When BaMoFeP2 (space group I-4m2, No. 119) is calculated with r2SCAN, the net spin moment is 0.49 μB/atom.